Calculated properties

r2SCAN+D3(BJ) gives monoclinic C14H18Ag2Cl4N2 (C2/m, #12) ((001) plane strained biaxially by +1.5%) a V/N of 11.3 Å³/atom.
r2SCAN+D3(BJ) gives tetragonal C6H8FNS2 (P41, #76) a calculated minimum direct energy gap of 3.798 eV.